Simulation summary

1. Sc3Zr3CuTe2 [P-62m]: r2SCAN unscreened plasma frequency 3.01 eV, r.m.s. Fermi speed 3.47 ×10⁵ m/s, ρλ 19.1 ×10⁻¹⁶ Ω m², minimum plasma frequency 1.13 eV, Drude plasma energy (maximum over directions) 4.97 eV, ρλ product along the best axis 7.05 ×10⁻¹⁶ Ω m²
2. YIr₅Si₂ [Immm]: r2SCAN unscreened plasma frequency 4.54 eV, r.m.s. Fermi speed 4.19 ×10⁵ m/s, ρλ 10.8 ×10⁻¹⁶ Ω m², minimum plasma frequency 3.82 eV, Drude plasma energy (maximum over directions) 4.91 eV, ρλ product along the best axis 9.22 ×10⁻¹⁶ Ω m²
3. Sc3Rh5Si2 [P4/mbm]: r2SCAN unscreened plasma frequency 3.82 eV, r.m.s. Fermi speed 6.00 ×10⁵ m/s, ρλ 21.0 ×10⁻¹⁶ Ω m², minimum plasma frequency 0.98 eV, Drude plasma energy (maximum over directions) 6.46 eV, ρλ product along the best axis 7.51 ×10⁻¹⁶ Ω m²
4. Y₃ZrSb₅ [P6₃/mcm]: r²SCAN+rVV10 unscreened plasma frequency 3.24 eV, r.m.s. Fermi speed 5.06 ×10⁵ m/s, ρλ 28.6 ×10⁻¹⁶ Ω m², minimum plasma frequency 1.99 eV, Drude plasma energy (maximum over directions) 4.85 eV, ρλ product along the best axis 15.9 ×10⁻¹⁶ Ω m²
5. U2Rh3Si5 [Ibam]: r2SCAN unscreened plasma frequency 1.70 eV, r.m.s. Fermi speed 1.75 ×10⁵ m/s, ρλ 33.1 ×10⁻¹⁶ Ω m², minimum plasma frequency 1.39 eV, Drude plasma energy (maximum over directions) 1.91 eV, ρλ product along the best axis 28.1 ×10⁻¹⁶ Ω m²
6. Zr₄Bi₂AsP [P3̄m1]: r2SCAN unscreened plasma frequency 2.19 eV, r.m.s. Fermi speed 3.73 ×10⁵ m/s, ρλ 43.4 ×10⁻¹⁶ Ω m², minimum plasma frequency 1.86 eV, Drude plasma energy (maximum over directions) 2.34 eV, ρλ product along the best axis 37.6 ×10⁻¹⁶ Ω m²
7. HfCu₄Zn₈ [I4/mmm]: r2SCAN unscreened plasma frequency 4.68 eV, r.m.s. Fermi speed 5.86 ×10⁵ m/s, ρλ 14.1 ×10⁻¹⁶ Ω m², minimum plasma frequency 4.46 eV, Drude plasma energy (maximum over directions) 5.07 eV, ρλ product along the best axis 12.6 ×10⁻¹⁶ Ω m²
8. Ti₆GaC [R3̄]: r2SCAN unscreened plasma frequency 2.06 eV, r.m.s. Fermi speed 2.09 ×10⁵ m/s, ρλ 26.1 ×10⁻¹⁶ Ω m², minimum plasma frequency 1.94 eV, Drude plasma energy (maximum over directions) 2.29 eV, ρλ product along the best axis 21.5 ×10⁻¹⁶ Ω m²
9. Mg₂PtGe₂ [C2/m]: r2SCAN unscreened plasma frequency 4.60 eV, r.m.s. Fermi speed 7.30 ×10⁵ m/s, ρλ 18.3 ×10⁻¹⁶ Ω m², minimum plasma frequency 3.14 eV, Drude plasma energy (maximum over directions) 5.67 eV, ρλ product along the best axis 12.8 ×10⁻¹⁶ Ω m²
10. Ni6Si2B [P-62m]: r2SCAN unscreened plasma frequency 4.23 eV, r.m.s. Fermi speed 4.11 ×10⁵ m/s, ρλ 11.6 ×10⁻¹⁶ Ω m², minimum plasma frequency 3.67 eV, Drude plasma energy (maximum over directions) 5.17 eV, ρλ product along the best axis 7.57 ×10⁻¹⁶ Ω m²
11. Rh₆In₅Ga [Cmmm]: r2SCAN unscreened plasma frequency 4.47 eV, r.m.s. Fermi speed 4.49 ×10⁵ m/s, ρλ 15.1 ×10⁻¹⁶ Ω m², minimum plasma frequency 4.36 eV, Drude plasma energy (maximum over directions) 4.59 eV, ρλ product along the best axis 13.5 ×10⁻¹⁶ Ω m²
12. BaCu₂Si [Pmmn]: r2SCAN unscreened plasma frequency 3.22 eV, r.m.s. Fermi speed 5.60 ×10⁵ m/s, ρλ 30.0 ×10⁻¹⁶ Ω m², minimum plasma frequency 1.86 eV, Drude plasma energy (maximum over directions) 4.07 eV, ρλ product along the best axis 21.1 ×10⁻¹⁶ Ω m²